[HSE06 + SOC] In0.1875Al0.8125P0.8125Sb0.1875/Al0.5In0.5P heterostructure on GaP0.625Sb0.375(001) (remark: the electron barrier from the first layer into the second and hole barrier from the first layer into the second missed their lab checks): E_c(Al0.5In0.5P) - E_c(In0.1875Al0.8125P0.8125Sb0.1875) = 0.186 eV